DFT results

compound  case  theory  remark  energy required to desorb the gaseous product [eV]
α-cristobalite SiO2(101) with 4.9 single Si-OH groups per nm²  reaction O-Hf(NEtMe)3* + MeNH2 → O-Hf(NHMe)(NEtMe)2* + HNEtMe (co-reactant's ligand exchange; following O-H* + Hf(NEtMe)4 → O-Hf(NEtMe)3* + HNEtMe; the grafted Hf is bonded to one O and one OH of the surface), surface cell area 1.63 nm²  ωB97M-V//r2SCAN+rVV10  not checked against measurements; includes a rearrangement after desorption; other bonds change too  -0.46